DFT results

yttrium scandium indium nitride (YSc2InN) (P4/mmm, #123) by r2SCAN (remark: doubtful: the cell and its end members may not have kept one structure) → energy relative to the composition-weighted average of Sc3InN and Y3InN in their Pm-3m forms 29.21 meV per atom